DFT results

r2SCAN predicts that Ti3SbO2 (P-3m1) (at 9 GPa) has a density of states N(E) averaged over approximately EF ± 0.2 eV of 0.748 states/eV per atom.
rSCAN predicts that Ta5Cr2 (R-3m, rhombohedral) (same cell size and shape as Ta5Mo2) has a density of states N(E) averaged over approximately EF ± 0.2 eV of 1.073 states/eV per atom.
PBEsol gives SbAl3N2P2 (P3m1, trigonal) a V/N of 15 A^3/atom.
r2SCAN gives Nb3Al2 (P4/mbm) (at 20 GPa) a relative volume change of -9.427 %.
N12 gives VNiCoGa (F-43m, cubic) an E_form of -0.4 eV per atom.
r2SCAN gives La6UO12 (R-3, rhombohedral) (biaxial ε∥ = +0.5%, (0001) plane) a reciprocal of the direction-averaged inverse hole effective mass of 3.295 m0, a strain energy of 0.602 meV atom⁻¹ and a mean in-plane stress σ∥ (positive = tensile) of 1.168 GPa.
SevenNet-l3i5 (machine-learned potential) gives URhGa5 (P4/mmm, tetragonal) an E_form of -0.4 eV per atom.
SOGGA predicts that Hf3FeIr2 (P4/mmm) (+1.2% biaxial strain in the (001) plane) has a V/N of 16 A^3/atom.
r2SCAN gives MgHfTiO5 (Cmc21, orthorhombic) (biaxial ε∥ = +1.6%, (001) plane) a first-shell Hf bond distance (max.) of 2.213 Å and a relative change in the (001) interplanar spacing of -1.045 %.
HSE06 predicts that Ti2AlN (P63/mmc) has a V/N of 13 A^3/atom.
r2SCAN+rVV10 predicts that Ti4NiAg (P4/mmm, tetragonal) (biaxial ε∥ = -2%, (110) plane) has a density of states N(E) averaged over approximately EF ± 0.2 eV of 0.607 states/eV per atom, a strain energy of 6.577 meV atom⁻¹ and a mean in-plane stress σ∥ (positive = tensile) of -3.751 GPa.
SevenNet-l3i5 (machine-learned potential) predicts that TiMoHfO9 (P4mm, tetragonal) (remark: doubtful: it relaxed to a cell whose proportions differ from the given one's by over 8%; without LO-TO splitting) has an ω_max(Γ) of 1064 cm^-1.
MN15 gives Bi2Ge2S7 (C2/m, monoclinic) a computed band gap of 2.8 eV.
LDA predicts that C4F6 (R-3m, rhombohedral) (remark: doubtful: it includes the strain energy of another functional's geometry) has an E_form of -1.1 eV per atom.
PET-OMat-S (machine-learned potential) gives V6NO (R-3, rhombohedral) (remark: doubtful: the cell is unstable against strain in DFT) a modulus of rigidity (Hill average) of 51.48 GPa, a Young's modulus E in the Hill approximation of 124.1 GPa, an elastic modulus C11 of 150.0 GPa, an elastic modulus C12 of 47.67 GPa, an elastic modulus C13 of 23.16 GPa and an elastic modulus C33 of 146.7 GPa.
rev-vdW-DF2 gives TaPdTe4 (Cm, monoclinic) (biaxial ε∥ = -1%, (100) plane) a computed band gap of 0.0 eV.
PBEsol gives Yb3Ag2HgGe3 (Cm, monoclinic) (remark: doubtful: the average over energy may be far from the value at the Fermi level itself, and can even change the other way) a density of states N(E) averaged over approximately EF ± 0.4 eV of 4.395 states/eV per atom.
PBEsol predicts that Y2IrZn (P4/mmm, tetragonal) has a density of states N(E) averaged over approximately EF ± 0.2 eV of 0.621 states/eV per atom.
PBEsol predicts that HfSn2TiS8 (C2/m, monoclinic) (biaxial ε∥ = +2.4%, (001) plane) has a V/N of 23 A^3/atom.
LDA gives Rb2SbSeCl5 (I4mm) (+2.25% shear strain between [110] and [001]) a computed band gap of 0.0 eV.
HSE06 gives Sr4Bi2O (I4mm, tetragonal) a V/N of 32 A^3/atom.
PBEsol predicts that CdMg3S3Te (R3m) has a computed minimum direct energy gap of 1.593 eV.
PBEsol predicts that NaAlS2 (R3m, rhombohedral) (same cell size and shape as AgAlS2) has a median optical transition energy E_med of 6.542 eV.
PET-OMat-S (machine-learned potential) predicts that TaPd3 (Pmmn) (on the lattice of TaNi3) has an incompressibility of 603 GPa.